Computed values

bare NiAl(110), surface Al atom (bonded to 6 Ni and 4 Al, and to Ni of the adsorbate; level with the adsorbate-free surface's top heavy atom; one of 2 alike) beside intact adsorbed Ni(CO)4, coverage 1.08 per nm² | r2SCAN+rVV10 (remark: partly dissociated, with a bond stretched by over 18%; at best metastable, as a reacted form is lower) | minimum Al–Ni bond length 2.47 Å | distance from Al to its farthest bonded Ni neighbor 2.62 Å | min. Al-Al bond distance 2.84 Å | max. Al-Al bond distance 2.96 Å | Al–Ni bond length to the adsorbate 2.68 Å